Calculated properties

DFT (LDA) gives Ni1 Si1 [No. 59] (remark: doubtful: it includes the strain energy of another functional's geometry) an energy relative to the Pnma structure of 57.41 meV/atom.

PET-MAD-S 1.6+D3(BJ) (machine-learned potential) gives BaCl2 [P-62m] an energy relative to the Pnma structure of 1.43 meV/atom.

DFT-r2SCAN gives zb-MnAs (remark: doubtful: the reference from which the result counts may be unsound) an energy relative to the Pnma structure of 286.0 meV/atom.

DFT (LDA) predicts that Se1 Sn1 [No. 194] (remark: doubtful: it includes the strain energy of another functional's geometry) has an energy relative to the Pnma structure of 64.53 meV/atom.

DFT-PBEsol predicts that cubic GeS [No. 225] (remark: doubtful: it includes the strain energy of another functional's geometry) has an energy relative to the Pnma structure of 21.43 meV/atom.

PET-MAD-S 1.6 (machine-learned potential) predicts that F2 Ge1 [No. 136] (remark: doubtful: it includes the strain energy of another functional's geometry) has an energy relative to the Pnma structure of 222.7 meV/atom.

SevenNet-l3i5 (machine-learned potential) gives rock-salt HgO [No. 225] (remark: doubtful: it includes the strain energy of another functional's geometry) an energy relative to the Pnma structure of 126.8 meV/atom.

vdW-DF2 predicts that Na1 O3 Sb1 [No. 127] (remark: doubtful: it includes the strain energy of another functional's geometry) has an energy relative to the Pnma structure of 50.20 meV/atom.

revPBE predicts that Pt1 Si1 [No. 186] (remark: doubtful: it includes the strain energy of another functional's geometry) has an energy relative to the Pnma structure of 249.8 meV/atom.

rigid-ion Morse (force field) gives Mg2SiO4 [Pbam] an energy relative to the Pnma structure of 118.7 meV/atom.

SevenNet-l3i5+D3(BJ) (machine-learned potential) predicts that Ca1 F2 [No. 136] has an energy relative to the Pnma structure of 27.02 meV/atom.

r2SCAN+rVV10 gives MnSeO4 [Cmcm] (remark: doubtful: it includes the strain energy of another functional's geometry) an energy relative to the Pnma structure of -2.77 meV/atom.

DFT-r2SCAN predicts that β-PbF2 (initial structure: fluorite) (remark: doubtful: it includes the strain energy of another functional's geometry) has an energy relative to the Pnma structure of -2.24 meV/atom.

PET-OMat-S (machine-learned potential) predicts that LiFePO4 [I-4] has an energy relative to the Pnma structure of 64.94 meV/atom.

DFT-r2SCAN predicts that alpha-Ca2SiO4 [No. 164] has an energy relative to the Pnma structure of 128.1 meV/atom.

MACE-MPA-0 (machine-learned potential) predicts that HfSi [Fm-3m] has an energy relative to the Pnma structure of 264.3 meV/atom.